{"compound": "Na6AlF12", "space_group": "R-3", "method": "hybrid DFT (HSE06)", "calculated E_gap [eV]": 2.96}
{"compound": "IrBiCl6", "space_group": "C2", "method": "r²SCAN+rVV10 shifted to the HSE06 gap", "RI (long-wavelength limit)": 2.08, "high-frequency relative permittivity": 4.33, "refractive index n (λ = 589 nm)": 2.16, "long-wavelength birefringence": 0.098, "birefringence value (Δn) at λ = 589 nm": 0.112, "Abbe number": 18}
{"compound": "Zn4Au2Zr3", "space_group": "C2/m", "method": "DFT (r2SCAN)", "bulk modulus [GPa]": 122}
{"compound": "Sc3Pd12Sn", "space_group": "P4/mmm", "method": "DFT (r2SCAN)", "real dielectric function ε_1(633 nm)": 12, "imaginary part of the dielectric constant at a wavelength of 633 nm": 24}